| formula | symmetry | case | functional | remark | result |
|---|---|---|---|---|---|
| Ag3Ga | Pm-3m | Zn substituting for Ga, 1 in 8 | r2SCAN | doubtful | DOS within ~0.4 eV of EF 0.329 states/eV per atom |
| Ni2Al5 | C2/m | (100) surface, 13.3 Å film | r2SCAN | - | E_vac − EF 4.0 eV |